DFT results

Formula & Space group & System & Functional & Remark & Result \\
\hline
tetragonal Bi1 Nb2 Sb1 Ti2 & I4mm & lattice fixed to that of Zr2Ti2BiSb & SevenNet-0 (machine-learned potential) & - & C11 96.80 GPa; C12 109.9 GPa; C13 91.83 GPa; C33 146.7 GPa; C44 11.07 GPa \\
trigonal Pd2 Sc1 Te3 & P-3m1 & - & DFT-PBEsol & doubtful: the cell is unstable against strain in DFT & C11 67.97 GPa; C12 82.37 GPa; C13 59.64 GPa; C33 63.88 GPa; C44 11.27 GPa \\
tetragonal C1 Cl1 N1 & I4mm & - & DFT (LDA) & - & C11 7.31 GPa; C12 8.41 GPa; C13 2.24 GPa; C33 87.61 GPa; C44 -1.89 GPa \\
tetragonal Fe1 Ga2 Zr2 & P4/mbm & - & PET-OMat-S (machine-learned potential) & - & C11 93.24 GPa; C12 136.9 GPa; C13 100.6 GPa; C33 185.0 GPa; C44 110.7 GPa \\
cubic magnesium dichloride & Fm-3m & - & DFT-PBEsol & doubtful: the cell is unstable against strain in DFT & C11 145.1 GPa; C12 8.17 GPa; C44 -13.57 GPa \\
Ti2Co & I4/mcm & - & DFT-r2SCAN & doubtful: the cell is unstable against strain in DFT & C11 180.3 GPa; C12 197.6 GPa; C13 82.64 GPa; C33 271.3 GPa; C44 34.88 GPa \\
hexagonal Ag1 Au1 K2 S2 & P-6m2 & - & DFT-r2SCAN & doubtful: the cell is unstable against strain in DFT & C11 -12.96 GPa; C12 164.6 GPa; C13 15.65 GPa; C33 41.04 GPa; C44 16.02 GPa \\
tetragonal Fe2 Mn1 Ni4 Pt1 & P4/mmm & - & DFT-PBEsol & - & C11 260.8 GPa; C12 170.1 GPa; C13 161.6 GPa; C33 308.6 GPa; C44 137.5 GPa; Hill-averaged Poisson ratio 0.294 \\
tetragonal Co2 Fe4 Mn1 Pt1 & I4/mmm & - & DFT-PBEsol & - & C11 266.2 GPa; C12 188.2 GPa; C13 177.6 GPa; C33 285.1 GPa; C44 139.9 GPa; Hill-averaged Poisson ratio 0.317 \\
rhombohedral Nb2 Si3 Ti2 & R-3m & - & MACE-MPA-0 (machine-learned potential) & - & C11 124.0 GPa; C12 122.5 GPa; C13 116.3 GPa; C33 146.6 GPa; C44 29.61 GPa \\
tetragonal Ba1 Cu2 Ga2 & P4/nmm & - & MACE-MPA-0 (machine-learned potential) & - & C11 89.47 GPa; C12 13.53 GPa; C13 32.50 GPa; C33 45.03 GPa; C44 -92.69 GPa \\
NaClF & I4/mmm & - & SevenNet-0 (machine-learned potential) & doubtful: the cell is unstable against strain in DFT & C11 54.02 GPa; C12 8.76 GPa; C13 10.84 GPa; C33 35.48 GPa; C44 -1.10 GPa \\
rhombohedral disilicon hexabromide & R-3 & lattice fixed to that of SiI3 & r2SCAN+D3(BJ) & - & C11 0.25 GPa; C12 -1.16 GPa; C13 -0.37 GPa; C33 2.28 GPa; C44 0.69 GPa \\
tetragonal Ba1 Br1 La1 O2 & I4mm & - & SevenNet-l3i5+D3(BJ) (machine-learned potential) & - & C11 87.95 GPa; C12 28.92 GPa; C13 17.51 GPa; C33 47.95 GPa; C44 -5.67 GPa \\
tetragonal Li2 Rb1 Te2 Tl1 & P4mm & - & DFT (LDA) & - & C11 40.63 GPa; C12 7.33 GPa; C13 15.24 GPa; C33 22.72 GPa; C44 -1.41 GPa \\
hexagonal In3 Y3 Zn2 & P-62m & - & SevenNet-l3i5 (machine-learned potential) & - & C11 78.67 GPa; C12 40.71 GPa; C13 55.96 GPa; C33 48.80 GPa; C44 26.83 GPa \\
hexagonal plutonium(III) chloride & P63/mmc & - & DFT-PBEsol & doubtful: the cell is unstable against strain in DFT & C11 45.26 GPa; C12 101.2 GPa; C13 34.64 GPa; C33 145.8 GPa; C44 14.17 GPa \\
La2HfScGa4 & P4/mmm & - & PET-OMAD-S (machine-learned potential) & - & C11 119.7 GPa; C12 22.50 GPa; C13 75.54 GPa; C33 93.60 GPa; C44 44.70 GPa \\
LaN2 & Fm-3m & - & AM05 & doubtful: the cell is unstable against strain in DFT & C11 18.28 GPa; C12 148.2 GPa; C44 32.92 GPa \\
hexagonal Ba1 Li1 Si1 & P63/mmc & lattice fixed to that of BaZnSi & MACE-MPA-0 (machine-learned potential) & - & C11 35.13 GPa; C12 34.80 GPa; C13 19.98 GPa; C33 71.27 GPa; C44 12.07 GPa \\
hexagonal Co1 In8 & P-62m & - & PET-OMat-S (machine-learned potential) & - & C11 34.50 GPa; C12 35.38 GPa; C13 27.65 GPa; C33 47.45 GPa; C44 10.55 GPa \\
cubic B1 Pt6 Sc2 & Fm-3m & - & DFT-r2SCAN & doubtful: the cell is unstable against strain in DFT & C11 249.2 GPa; C12 196.8 GPa; C44 -81.46 GPa \\
rhombohedral Cu6 Pb1 & R-3m & - & PET-MAD-S 1.6 (machine-learned potential) & - & C11 174.4 GPa; C12 90.79 GPa; C13 69.19 GPa; C33 81.59 GPa; C44 22.20 GPa \\
tetragonal As3 Ti2 Y1 & I4/mmm & - & SevenNet-l3i5 (machine-learned potential) & - & C11 129.0 GPa; C12 78.03 GPa; C13 34.26 GPa; C33 223.8 GPa; C44 -29.65 GPa \\
tetragonal Ca1 Se2 Te1 & P4mm & - & BEEF-vdW & - & C11 92.78 GPa; C12 54.10 GPa; C13 1.07 GPa; C33 65.36 GPa; C44 -10.66 GPa \\
tetragonal vanadium(IV) sulfide & P42/mnm & - & DFT-r2SCAN & doubtful: the cell is unstable against strain in DFT & C11 79.95 GPa; C12 178.0 GPa; C13 62.26 GPa; C33 184.5 GPa; C44 74.55 GPa \\
tetragonal Dy2 S2 Te1 & I4/mmm & - & PET-OMat-S (machine-learned potential) & - & C11 71.83 GPa; C12 39.06 GPa; C13 18.79 GPa; C33 82.54 GPa; C44 -30.76 GPa \\
cubic Ba2 Cu1 Ir1 O6 & Fm-3m & - & PET-OMat-S (machine-learned potential) & - & C11 102.0 GPa; C12 113.5 GPa; C44 66.99 GPa \\
rhombohedral As2 Cu1 K5 & R-3m & - & PET-OMat-S (machine-learned potential) & - & C11 32.45 GPa; C12 14.81 GPa; C13 4.10 GPa; C33 41.55 GPa; C44 -1.49 GPa \\
tetragonal Au1 Ni5 Pt4 & P4/mmm & - & DFT-PBEsol & - & C11 388.3 GPa; C12 157.7 GPa; C13 193.6 GPa; C33 286.7 GPa; C44 125.3 GPa; Hill-averaged Poisson ratio 0.323 \\
tetragonal Br2 Cs1 Cu1 I1 & I4/mmm & lattice fixed to that of CsAgBr2I & GAM & - & C11 17.15 GPa; C12 7.88 GPa; C13 3.90 GPa; C33 20.75 GPa; C44 -1.62 GPa \\
tetragonal ordered NaIn0.5Ga0.5Te2 & I-42m & - & PET-OMAD-S (machine-learned potential) & - & C11 28.71 GPa; C12 25.71 GPa; C13 18.23 GPa; C33 41.17 GPa; C44 -0.32 GPa \\